Relaxed structures from a DFT study of interstitial H near the interface of SiO2 on relaxed Si0.75Ge0.25(001)

They can include metastable forms and reference structures, such as a clean host or a free molecule. Learned potentials proposed many of the starting structures, and made any amorphous part.

A periodic cell (Ge24H5O72Si112, net moment 1 μB), relaxed in r2SCAN:
213
Lattice="10.9898 0 0 0 10.9898 0 0.0872 0.6446 30.3031" pbc="T T T"
H 2.727 8.346 0.043
O 10.635 5.245 0.146
O 10.91 0.374 0.301
O 5.282 9.127 0.433
O 3.501 10.953 0.388
Ge 6.597 1.214 0.549
Ge 1.724 7.322 0.554
Si 4.686 4.707 0.711
Si 6.563 6.268 0.724
Si 0.95 1.537 0.835
Si 9.858 10.196 0.777
Si 9.498 4.365 0.901
Si 5.762 8.233 1.729
Si 2.729 0.402 1.805
Si 5.585 2.91 1.946
Si 2.869 5.7 1.894
Si 0.101 8.502 1.924
Si 8.197 0.208 2.047
Si 10.816 2.966 2.195
Si 8.197 5.665 2.264
Si 4.202 7.105 3.239
Si 1.528 9.829 3.239
Si 4.137 1.612 3.271
Si 1.436 4.338 3.27
Si 9.678 7.153 3.322
Si 6.933 9.671 3.275
Si 9.516 1.55 3.486
Si 6.919 4.161 3.475
Ge 5.494 0.118 4.607
Si 2.848 8.46 4.644
Ge 0.056 0.141 4.67
Si 2.788 2.971 4.662
Ge 0.043 5.7 4.672
Ge 5.493 5.653 4.686
Si 8.327 8.456 4.725
Si 8.264 2.908 4.889
Ge 6.856 1.491 6.14
Ge 1.426 1.586 6.072
Si 4.116 4.301 6.099
Si 9.671 4.321 6.126
Ge 6.935 7.049 6.081
Ge 1.448 7.1 6.067
Si 4.148 9.79 6.08
Si 9.669 9.791 6.117
Si 5.527 8.441 7.442
Si 2.798 0.175 7.451
Si 0.04 2.947 7.47
Si 5.483 2.931 7.47
Si 2.78 5.68 7.463
Si 8.297 5.671 7.483
Si 0.039 8.435 7.478
Si 8.3 11.142 7.486
Si 4.124 1.572 8.825
Si 9.649 1.571 8.815
Si 1.42 4.297 8.816
Si 6.915 4.276 8.807
Si 4.149 7.071 8.794
Si 9.638 7.068 8.827
Si 1.432 9.793 8.821
Si 6.916 9.778 8.812
Si 8.298 2.934 10.18
Si 2.787 2.954 10.189
Ge 10.992 5.641 10.188
Ge 5.508 5.664 10.171
Si 2.806 8.43 10.182
Si 8.269 8.437 10.181
Ge 0.033 11.167 10.203
Ge 5.531 11.177 10.182
Ge 1.429 1.604 11.622
Ge 6.935 1.592 11.616
Si 4.137 4.295 11.579
Si 9.622 4.269 11.6
Ge 1.423 7.03 11.576
Ge 6.903 7.065 11.594
Si 4.161 9.793 11.56
Si 9.612 9.783 11.563
Si 8.263 5.64 12.95
Si 10.959 8.392 12.888
Si 2.849 11.175 12.932
Si 5.535 3.009 12.966
Si 10.995 2.963 13.014
Si 2.773 5.615 12.976
Si 5.499 8.452 12.962
Si 8.309 11.158 12.977
Si 1.367 9.786 14.125
Si 4.237 1.584 14.289
Si 9.64 6.979 14.284
Si 4.073 7.083 14.269
Si 6.947 9.762 14.31
Si 9.612 1.596 14.357
Si 1.417 4.269 14.409
Si 6.856 4.402 14.382
Si 2.641 8.427 15.545
Si 8.328 8.38 15.647
Ge 0.055 11.129 15.617
Si 2.777 2.801 15.709
Si 8.232 3.002 15.7
Ge 5.657 11.199 15.697
Ge 0.053 5.712 15.8
Ge 5.441 5.868 15.751
Ge 3.726 10.146 16.714
Si 1.975 0.808 16.835
Si 10.146 9.302 16.826
Si 4.206 4.211 16.926
Si 0.892 7.679 16.947
Si 7.142 1.502 17.125
Si 6.891 7.242 17.135
Ge 9.76 4.115 17.17
H 5.373 3.354 17.298
H 10.772 3.053 17.617
O 8.497 0.799 17.804
O 7.57 6.121 18.092
O 6.301 8.358 18.202
H 3.906 9.743 18.171
O 3.455 4.826 18.263
O 9.847 9.664 18.417
O 1.77 0.676 18.497
O 4.211 1.58 18.647
O 1.107 7.619 18.604
Si 8.745 5.381 18.914
Si 5.792 1.802 19.013
Si 8.937 10.843 19.042
O 0.981 5.138 19.223
Si 2.802 1.494 19.44
Si 2.417 4.46 19.447
O 2.086 2.913 19.546
O 9.792 6.506 19.464
Si 0.41 6.587 19.643
O 5.859 3.253 19.734
Si 6.502 9.019 19.668
O 7.581 10.213 19.663
O 9.769 0.673 20.183
O 8.042 4.671 20.201
O 5.065 9.588 20.207
Si 6.587 4.244 20.767
O 7.021 7.953 20.785
O 3.157 0.998 20.927
O 3.012 4.895 20.875
O 5.576 5.489 20.909
O 3.784 7.392 20.861
O 0.793 6.864 21.186
Si 4.115 5.914 21.425
Si 4.22 8.852 21.394
Si 10.286 11.291 21.679
O 2.897 9.631 21.873
O 9.97 9.72 21.853
O 0.878 0.469 21.968
Si 2.459 11.174 22.13
O 6.779 3.465 22.161
Si 6.763 8.01 22.39
O 5.281 8.646 22.625
Si 0.433 6.615 22.739
O 9.464 1.147 22.78
O 4.036 5.892 23.033
O 6.909 6.527 22.984
O 10.931 5.123 23.144
O 10.091 7.452 23.063
O 7.846 8.932 23.144
Si 9.456 8.91 23.141
O 3.007 0.595 23.588
O 5.012 2.227 23.748
Si 6.363 3.092 23.673
O 1.724 6.99 23.652
Si 9.079 1.817 24.202
O 7.517 2.156 24.271
Si 3.085 6.344 24.263
O 9.941 3.147 24.398
Si 7.059 5.857 24.446
O 6.207 4.478 24.503
Si 10.055 4.739 24.459
O 9.967 9.508 24.518
Si 3.949 1.394 24.634
O 8.611 5.456 24.597
O 2.779 5.04 25.149
O 3.879 7.417 25.177
O 3.027 2.45 25.428
O 9.362 0.857 25.459
O 6.488 6.931 25.529
O 4.668 11.432 25.743
O 10.856 5.158 25.792
Si 10.089 10.457 25.782
O 0.682 10.674 26.015
Si 3.154 3.867 26.178
Si 5.122 7.519 26.221
O 5.235 9.061 26.704
O 4.605 4.057 26.862
O 9.423 9.778 27.095
Si 4.501 10.469 27.051
O 2.918 10.252 27.304
O 2.158 3.885 27.424
Si 10.582 5.119 27.376
Si 1.441 10.855 27.429
O 4.851 6.598 27.524
O 9.085 5.648 27.714
O 1.372 1.42 27.806
O 10.715 3.6 27.973
Si 5.137 5.072 28.001
O 0.672 6.14 28.043
O 6.708 4.715 28.117
Si 1.184 2.94 28.272
O 5.07 11.1 28.45
O 0.626 9.997 28.533
Si 10.057 9.515 28.557
Si 7.95 5.436 28.842
O 10.086 7.973 28.991
Si 0.315 6.966 29.395
O 4.435 4.899 29.451
O 7.377 6.817 29.515
H 7.394 2.393 29.619
O 9.237 10.33 29.683
O 1.559 3.024 29.834
O 8.56 4.484 30.021
Si 5.064 11.228 30.09

A periodic cell (Ge24H5O72Si112, charge +1), relaxed in HSE06:
213
Lattice="10.9898 0 0 0 10.9898 0 0.0872 0.6446 30.3031" pbc="T T T"
H 2.682 8.344 0.047
O 10.48 5.39 0.145
O 10.885 0.338 0.355
O 5.287 9.104 0.436
O 3.504 10.92 0.428
Ge 1.666 7.314 0.53
Ge 6.587 1.198 0.561
Si 4.663 4.71 0.721
Si 6.556 6.245 0.745
Si 0.943 1.5 0.824
Si 9.842 10.164 0.843
Si 9.468 4.385 0.914
Si 5.759 8.219 1.734
Si 2.715 0.384 1.822
Si 5.561 2.9 1.945
Si 2.838 5.708 1.885
Si 0.087 8.476 1.962
Si 8.179 0.207 2.074
Si 10.831 2.981 2.158
Si 8.166 5.643 2.304
Si 4.18 7.106 3.23
Si 4.12 1.607 3.279
Si 1.431 4.335 3.27
Si 9.655 7.136 3.345
Si 6.919 9.661 3.287
Si 1.517 9.815 3.256
Si 9.516 1.572 3.468
Si 6.882 4.14 3.491
Ge 5.478 0.109 4.609
Ge 0.04 0.146 4.662
Si 2.777 2.969 4.666
Ge 5.463 5.646 4.684
Ge 0.029 5.684 4.677
Si 8.311 8.448 4.737
Si 2.841 8.454 4.652
Si 8.256 2.903 4.888
Ge 6.85 1.478 6.135
Ge 1.413 1.581 6.071
Si 4.099 4.296 6.108
Si 9.657 4.312 6.131
Ge 6.914 7.038 6.08
Ge 1.438 7.09 6.067
Si 4.138 9.784 6.087
Si 9.658 9.791 6.115
Si 2.787 0.17 7.45
Si 5.515 8.434 7.444
Si 0.027 2.94 7.471
Si 5.478 2.923 7.463
Si 2.765 5.673 7.469
Si 8.284 5.664 7.48
Si 0.029 8.433 7.472
Si 8.291 11.134 7.489
Si 4.116 1.567 8.818
Si 9.64 1.563 8.813
Si 1.405 4.29 8.816
Si 6.909 4.264 8.802
Si 4.136 7.067 8.792
Si 9.625 7.066 8.818
Si 1.425 9.786 8.815
Si 6.906 9.768 8.81
Si 2.78 2.948 10.179
Si 8.294 2.928 10.177
Ge 10.975 5.639 10.184
Ge 5.499 5.653 10.155
Si 2.797 8.428 10.18
Si 8.262 8.432 10.175
Ge 5.519 11.169 10.177
Ge 11.017 11.158 10.196
Ge 1.429 1.596 11.614
Ge 6.931 1.581 11.606
Si 4.128 4.29 11.566
Si 9.612 4.263 11.602
Ge 1.412 7.026 11.568
Ge 6.892 7.051 11.577
Si 4.149 9.79 11.562
Si 9.609 9.774 11.553
Si 5.528 3.004 12.946
Si 8.249 5.638 12.946
Si 5.487 8.433 12.943
Si 10.952 8.389 12.881
Si 2.836 11.169 12.941
Si 11.004 2.958 13.003
Si 2.766 5.606 12.962
Si 8.31 11.148 12.963
Si 1.352 9.78 14.131
Si 4.245 1.588 14.281
Si 9.622 1.591 14.332
Si 9.638 6.97 14.268
Si 4.045 7.084 14.257
Si 6.958 9.722 14.271
Si 1.419 4.272 14.406
Si 6.835 4.387 14.37
Si 2.615 8.42 15.551
Si 8.328 8.357 15.631
Ge 5.647 11.14 15.639
Ge 11.032 11.126 15.621
Si 2.771 2.775 15.715
Si 8.261 3.017 15.661
Ge 5.443 5.889 15.744
Ge 11.03 5.709 15.791
Ge 3.724 10.131 16.711
Si 1.974 0.791 16.837
Si 10.112 9.308 16.834
Si 3.984 4.4 16.92
Si 0.859 7.676 16.948
Si 7.171 1.453 16.983
Si 6.901 7.239 17.141
Ge 9.753 4.126 17.182
H 10.76 3.058 17.632
H 5.274 3.671 17.611
O 8.41 0.846 17.879
O 7.514 6.069 18.084
O 3.224 4.966 18.247
O 6.343 8.377 18.186
H 3.936 9.759 18.172
O 9.759 9.681 18.408
O 1.803 0.693 18.497
Si 5.649 2.353 18.465
O 4.223 1.648 18.621
O 1.077 7.584 18.596
Si 8.722 5.398 18.923
Si 8.886 10.859 19.083
Si 2.814 1.528 19.437
O 0.829 5.151 19.403
O 9.71 6.585 19.439
O 2.09 2.944 19.52
Si 2.288 4.513 19.511
Si 0.318 6.661 19.689
Si 6.494 9.007 19.672
O 7.515 10.256 19.701
O 6.172 2.919 19.849
O 9.767 0.674 20.187
O 8.068 4.671 20.221
O 5.042 9.53 20.184
O 7.008 7.901 20.749
Si 6.678 4.118 20.824
O 5.519 5.235 20.808
O 3.198 1.008 20.895
O 2.948 4.917 20.907
O 3.887 7.314 20.957
O 0.667 7.089 21.195
Si 4.261 8.815 21.424
Si 4.161 5.805 21.463
Si 10.323 11.325 21.683
O 2.952 9.626 21.87
O 9.899 9.793 21.911
O 0.933 11.411 21.904
Si 2.514 11.171 22.107
O 6.884 3.443 22.25
Si 6.772 7.917 22.36
O 5.353 8.669 22.626
O 9.616 1.265 22.778
Si 0.561 6.827 22.787
O 6.779 6.418 22.934
O 10.975 5.367 23.15
O 4.155 5.703 23.067
O 7.921 8.687 23.133
Si 9.471 9.029 23.258
O 10.49 7.825 23.441
O 3.071 0.637 23.544
O 1.981 7.033 23.508
O 5.079 2.272 23.821
Si 6.486 3.036 23.765
O 9.704 3.433 24.13
Si 9.174 1.942 24.176
Si 3.206 6.293 24.249
O 7.569 1.97 24.288
Si 10.05 4.952 24.414
Si 7.113 5.9 24.442
O 8.71 5.835 24.545
Si 3.98 1.418 24.641
O 6.488 4.415 24.619
O 9.546 9.903 24.57
O 2.752 5.06 25.162
O 3.974 7.376 25.154
O 3.036 2.476 25.396
O 9.745 1.244 25.511
O 6.526 6.96 25.514
O 10.832 5.107 25.805
Si 10.083 10.692 25.83
O 4.65 11.442 25.761
O 0.693 10.516 25.984
Si 3.136 3.876 26.179
Si 5.177 7.53 26.229
O 5.26 9.075 26.695
O 4.581 4.1 26.859
Si 4.504 10.464 27.06
O 9.377 10.113 27.165
O 2.927 10.204 27.299
O 2.134 3.856 27.412
Si 10.552 5.057 27.387
Si 1.45 10.802 27.39
O 4.912 6.618 27.534
O 1.361 1.386 27.669
O 9.054 5.574 27.727
O 10.696 3.536 27.962
Si 5.127 5.084 28.017
O 0.634 6.067 28.075
Si 1.168 2.875 28.225
O 6.679 4.674 28.166
Si 10.044 9.602 28.548
O 5.05 11.092 28.465
O 0.623 10.044 28.551
O 10.081 8.015 28.769
Si 7.934 5.389 28.872
Si 0.237 7.001 29.338
O 4.403 4.935 29.456
O 7.382 6.776 29.547
H 7.388 2.371 29.63
O 1.555 2.907 29.783
O 9.232 10.267 29.766
O 8.545 4.444 30.054
Si 5.056 11.207 30.107

A periodic cell (Ge24H5O72Si112, net moment 1 μB), relaxed in HSE06:
213
Lattice="10.9898 0 0 0 10.9898 0 0.0872 0.6446 30.3031" pbc="T T T"
H 2.672 8.342 0.042
O 10.448 5.419 0.15
O 10.871 0.328 0.348
O 5.286 9.099 0.419
O 3.498 10.91 0.423
Ge 1.657 7.313 0.528
Ge 6.577 1.197 0.556
Si 4.658 4.709 0.714
Si 6.554 6.241 0.741
Si 0.936 1.488 0.807
Si 9.834 10.152 0.843
Si 9.46 4.387 0.916
Si 5.753 8.217 1.724
Si 2.706 0.377 1.816
Si 5.55 2.898 1.942
Si 2.833 5.706 1.879
Si 0.079 8.47 1.965
Si 8.17 0.203 2.067
Si 10.832 2.978 2.141
Si 8.154 5.636 2.307
Si 4.173 7.107 3.223
Si 4.107 1.604 3.273
Si 1.424 4.333 3.264
Si 9.644 7.131 3.345
Si 6.909 9.66 3.281
Si 1.509 9.813 3.255
Si 9.512 1.573 3.455
Si 6.868 4.136 3.493
Ge 5.467 0.107 4.605
Si 2.834 8.452 4.65
Ge 0.03 0.147 4.658
Si 2.766 2.967 4.661
Ge 5.451 5.648 4.683
Ge 0.02 5.68 4.674
Si 8.299 8.447 4.733
Si 8.249 2.899 4.881
Ge 6.841 1.477 6.13
Ge 1.401 1.581 6.069
Si 4.084 4.298 6.103
Si 9.646 4.31 6.129
Ge 6.903 7.04 6.079
Ge 1.427 7.088 6.063
Si 4.128 9.784 6.085
Si 9.646 9.791 6.109
Si 2.776 0.172 7.448
Si 5.504 8.436 7.445
Si 5.464 2.925 7.453
Si 11.006 2.94 7.471
Si 2.752 5.673 7.468
Si 8.272 5.664 7.478
Si 11.007 8.433 7.465
Si 8.279 11.132 7.486
Si 4.105 1.572 8.814
Si 9.626 1.563 8.811
Si 1.393 4.291 8.819
Si 6.889 4.267 8.794
Si 4.122 7.069 8.792
Si 9.616 7.066 8.814
Si 1.412 9.785 8.809
Si 6.895 9.77 8.813
Si 8.27 2.93 10.165
Si 2.771 2.951 10.181
Ge 10.963 5.642 10.186
Ge 5.484 5.655 10.157
Si 2.784 8.432 10.178
Si 8.252 8.429 10.175
Ge 5.508 11.176 10.176
Ge 11.005 11.157 10.192
Ge 1.415 1.595 11.608
Ge 6.916 1.589 11.61
Si 4.114 4.295 11.575
Si 9.579 4.267 11.587
Ge 1.403 7.03 11.572
Ge 6.878 7.055 11.578
Si 4.133 9.8 11.559
Si 9.597 9.775 11.552
Si 5.473 8.444 12.936
Si 10.943 8.393 12.884
Si 2.828 11.182 12.947
Si 5.518 3.011 12.957
Si 10.972 2.961 12.97
Si 2.756 5.617 12.974
Si 8.222 5.633 12.95
Si 8.297 11.152 12.96
Si 1.352 9.778 14.135
Si 4.231 1.604 14.298
Si 9.615 1.59 14.323
Si 9.617 6.971 14.26
Si 4.063 7.084 14.265
Si 6.936 9.738 14.27
Si 1.389 4.253 14.374
Si 6.824 4.384 14.398
Si 2.619 8.413 15.555
Si 8.311 8.364 15.619
Ge 11.031 11.129 15.616
Ge 5.646 11.165 15.647
Si 2.757 2.823 15.707
Si 8.247 2.987 15.662
Ge 11.022 5.699 15.766
Ge 5.397 5.849 15.786
Ge 3.71 10.157 16.699
Si 1.975 0.838 16.81
Si 3.487 4.782 16.797
Si 10.108 9.306 16.822
Si 0.853 7.655 16.932
Si 7.112 1.494 17.034
Si 6.877 7.233 17.117
Ge 9.741 4.125 17.167
H 10.761 3.074 17.629
O 8.359 0.838 17.901
H 5.41 3.923 17.854
O 7.521 6.089 18.067
O 6.342 8.383 18.167
H 3.918 9.808 18.169
Si 5.638 2.579 18.447
O 3.219 4.896 18.42
O 9.765 9.695 18.395
O 1.821 0.764 18.468
O 4.196 1.839 18.579
O 1.068 7.534 18.581
Si 8.709 5.398 18.911
Si 8.878 10.858 19.082
Si 2.845 1.57 19.425
O 9.694 6.585 19.446
O 0.791 5.125 19.506
Si 2.248 4.477 19.646
O 2.028 2.91 19.731
Si 0.299 6.652 19.699
Si 6.507 8.979 19.661
O 7.548 10.206 19.738
O 6.263 2.767 19.929
O 9.778 0.668 20.182
O 8.047 4.671 20.203
O 5.056 9.495 20.186
O 7.005 7.845 20.723
O 3.281 0.918 20.825
Si 6.699 4.035 20.828
O 5.488 5.105 20.84
O 2.886 4.927 21.046
O 3.945 7.268 20.987
O 0.642 7.144 21.195
Si 4.297 8.779 21.433
Si 4.177 5.755 21.507
Si 10.373 11.336 21.661
O 2.988 9.586 21.894
O 9.944 9.812 21.93
O 0.989 11.406 21.855
Si 2.57 11.148 22.056
O 6.981 3.448 22.288
Si 6.803 7.877 22.334
O 5.401 8.653 22.63
O 9.7 1.291 22.772
Si 0.585 6.862 22.783
O 6.798 6.384 22.926
O 10.978 5.409 23.148
O 4.214 5.696 23.12
O 7.978 8.627 23.086
Si 9.502 9.038 23.261
O 3.115 0.65 23.496
O 2.022 7.028 23.48
O 10.567 7.88 23.497
O 5.141 2.259 23.826
Si 6.551 3.022 23.78
O 9.728 3.458 24.134
Si 9.235 1.952 24.166
O 7.63 1.949 24.306
Si 3.225 6.295 24.256
Si 10.066 4.98 24.411
Si 7.128 5.89 24.439
Si 4.01 1.417 24.608
O 8.727 5.862 24.559
O 9.484 9.922 24.576
O 6.539 4.394 24.651
O 2.744 5.072 25.173
O 3.964 7.387 25.179
O 3.066 2.484 25.357
O 9.829 1.258 25.497
O 6.524 6.953 25.502
O 4.647 11.435 25.747
O 10.848 5.126 25.806
Si 10.09 10.692 25.817
O 0.695 10.453 25.969
Si 3.146 3.872 26.16
Si 5.187 7.532 26.227
O 5.281 9.077 26.697
O 4.585 4.107 26.852
Si 4.509 10.46 27.047
O 9.382 10.145 27.166
O 2.934 10.183 27.287
O 2.142 3.826 27.393
Si 10.558 5.046 27.383
Si 1.454 10.774 27.367
O 4.933 6.624 27.54
O 1.355 1.364 27.619
O 9.06 5.56 27.727
O 10.698 3.516 27.937
Si 5.132 5.085 28.013
O 0.64 6.037 28.096
Si 1.167 2.847 28.194
O 6.681 4.665 28.17
Si 10.05 9.604 28.536
O 0.63 10.042 28.548
O 5.042 11.096 28.455
O 10.091 8.012 28.725
Si 7.937 5.38 28.871
Si 0.23 7.001 29.333
O 4.399 4.934 29.448
O 7.389 6.769 29.545
H 7.374 2.369 29.623
O 1.551 2.869 29.753
O 9.233 10.243 29.765
O 8.548 4.435 30.053
Si 5.05 11.204 30.098

A periodic cell (Ge24H5O72Si112, charge -1), relaxed in HSE06:
213
Lattice="10.9898 0 0 0 10.9898 0 0.0872 0.6446 30.3031" pbc="T T T"
H 2.714 8.338 0.05
O 10.599 5.276 0.158
O 10.904 0.364 0.332
O 5.284 9.119 0.442
O 3.51 10.945 0.4
Ge 6.598 1.206 0.557
Ge 1.708 7.315 0.564
Si 4.681 4.718 0.734
Si 0.948 1.531 0.831
Si 6.561 6.266 0.758
Si 9.856 10.188 0.807
Si 9.487 4.373 0.917
Si 5.758 8.235 1.745
Si 2.729 0.403 1.806
Si 5.582 2.908 1.95
Si 2.862 5.704 1.913
Si 0.098 8.497 1.946
Si 8.194 0.208 2.065
Si 10.823 2.971 2.191
Si 8.195 5.662 2.289
Si 4.197 7.112 3.249
Si 1.53 9.832 3.245
Si 4.133 1.614 3.275
Si 1.436 4.335 3.283
Si 9.675 7.153 3.341
Si 6.932 9.67 3.288
Si 9.519 1.558 3.489
Si 6.913 4.154 3.484
Ge 5.49 0.12 4.612
Ge 0.057 0.145 4.675
Si 2.79 2.97 4.671
Ge 0.042 5.698 4.683
Ge 5.492 5.652 4.692
Si 2.848 8.467 4.653
Si 8.326 8.456 4.739
Si 8.267 2.91 4.894
Ge 6.858 1.491 6.143
Ge 1.428 1.584 6.082
Si 4.118 4.298 6.107
Si 9.671 4.321 6.136
Ge 6.935 7.046 6.092
Ge 1.45 7.101 6.074
Si 4.149 9.792 6.089
Si 9.671 9.793 6.123
Si 5.527 8.442 7.449
Si 2.803 0.174 7.463
Si 0.041 2.949 7.477
Si 5.489 2.93 7.477
Si 2.785 5.679 7.465
Si 8.301 5.669 7.493
Si 0.041 8.438 7.485
Si 8.302 11.143 7.489
Si 4.133 1.568 8.835
Si 9.647 1.573 8.814
Si 1.43 4.296 8.816
Si 6.92 4.274 8.815
Si 4.151 7.068 8.796
Si 9.643 7.069 8.833
Si 1.438 9.79 8.828
Si 6.919 9.78 8.813
Si 8.304 2.934 10.186
Si 2.798 2.956 10.188
Ge 11.007 5.644 10.19
Ge 5.511 5.664 10.175
Si 2.812 8.423 10.186
Si 8.27 8.44 10.179
Ge 0.035 11.171 10.199
Ge 5.537 11.168 10.199
Ge 1.44 1.601 11.614
Ge 6.937 1.598 11.627
Si 4.144 4.292 11.586
Si 9.638 4.272 11.596
Ge 1.437 7.026 11.592
Ge 6.906 7.07 11.593
Si 4.163 9.773 11.573
Si 9.617 9.784 11.555
Si 8.269 5.64 12.931
Si 10.962 8.399 12.884
Si 2.857 11.175 12.925
Si 5.538 3.015 12.98
Si 11.026 2.974 13.004
Si 2.785 5.605 12.996
Si 5.494 8.427 12.986
Si 8.322 11.155 12.972
Si 1.377 9.783 14.119
Si 4.225 1.594 14.289
Si 9.648 1.6 14.326
Si 4.084 7.045 14.325
Si 9.64 6.985 14.265
Si 6.952 9.758 14.298
Si 1.438 4.261 14.437
Si 6.87 4.412 14.373
Si 2.635 8.427 15.55
Si 8.276 3.02 15.624
Si 8.334 8.382 15.628
Ge 0.078 11.141 15.605
Si 2.828 2.818 15.742
Ge 5.667 11.222 15.652
Ge 0.055 5.736 15.783
Ge 5.479 5.813 15.801
H 5.446 3.052 16.071
Ge 3.746 10.156 16.684
Si 2.003 0.826 16.82
Si 10.116 9.349 16.818
Si 0.863 7.707 16.948
Si 7.068 1.652 17.032
Si 4.328 4.116 17.028
Ge 9.764 4.128 17.138
Si 6.895 7.26 17.128
H 10.78 3.076 17.604
O 8.34 0.968 17.897
O 3.287 5.07 18.056
O 7.566 6.14 18.091
H 3.925 9.727 18.132
O 6.335 8.396 18.193
Si 5.455 2.615 18.361
O 9.729 9.781 18.369
O 1.82 0.688 18.485
O 1.066 7.594 18.602
O 4.345 1.428 18.667
Si 8.732 5.377 18.896
Si 8.838 10.95 19.042
O 2.282 2.973 19.344
Si 2.416 4.551 19.297
O 0.899 5.095 19.25
Si 2.899 1.507 19.378
O 9.755 6.507 19.48
Si 0.37 6.565 19.637
Si 6.476 9.066 19.655
O 7.505 10.299 19.693
O 6.001 3.002 19.855
O 9.725 0.706 20.201
O 8.04 4.645 20.175
O 5.026 9.598 20.179
Si 6.616 4.158 20.766
O 2.999 4.95 20.75
O 6.989 7.997 20.78
O 3.109 1.078 20.915
O 5.567 5.384 20.863
O 3.838 7.394 20.902
O 0.771 6.878 21.171
Si 4.127 5.879 21.375
Si 4.215 8.881 21.388
Si 10.266 11.322 21.679
O 2.89 9.672 21.842
O 9.946 9.757 21.877
O 0.858 0.484 21.975
Si 2.446 11.215 22.096
O 6.85 3.502 22.219
Si 6.732 8.044 22.379
O 5.276 8.728 22.627
Si 0.449 6.641 22.726
O 9.465 1.178 22.8
O 4.014 5.801 22.988
O 6.818 6.555 22.977
O 10.933 5.16 23.146
O 10.144 7.506 23.099
O 7.842 8.909 23.149
Si 9.447 8.932 23.154
O 3.011 0.626 23.559
O 1.758 6.987 23.624
Si 6.387 3.103 23.701
O 5.033 2.243 23.764
Si 9.086 1.849 24.215
Si 3.105 6.311 24.22
O 7.517 2.15 24.322
O 9.909 3.203 24.386
Si 10.037 4.791 24.443
Si 7.044 5.886 24.426
O 6.231 4.488 24.537
O 8.606 5.53 24.544
O 9.886 9.541 24.55
Si 3.953 1.403 24.616
O 3.916 7.381 25.124
O 2.779 5.041 25.15
O 3.041 2.457 25.423
O 9.424 0.921 25.483
O 6.504 6.948 25.535
O 4.648 11.431 25.737
O 10.812 5.191 25.798
Si 10.077 10.487 25.797
O 0.681 10.625 26.014
Si 3.146 3.869 26.178
Si 5.123 7.518 26.198
O 5.206 9.06 26.684
O 4.579 4.067 26.895
Si 4.491 10.471 27.044
O 9.404 9.842 27.123
O 2.911 10.264 27.317
O 2.128 3.874 27.404
Si 10.552 5.123 27.378
Si 1.429 10.849 27.424
O 4.847 6.608 27.507
O 9.06 5.644 27.738
O 1.33 1.417 27.767
O 10.69 3.6 27.957
Si 5.119 5.092 28.016
O 0.648 6.127 28.057
Si 1.154 2.932 28.249
O 6.684 4.722 28.152
O 5.068 11.083 28.45
O 0.62 10.01 28.544
Si 10.052 9.536 28.568
Si 7.932 5.437 28.87
O 10.083 7.986 28.962
Si 0.293 6.972 29.395
O 4.419 4.95 29.468
O 7.367 6.815 29.547
H 7.398 2.385 29.626
O 9.238 10.322 29.714
O 1.532 2.997 29.809
O 8.546 4.485 30.044
Si 5.065 11.216 30.092
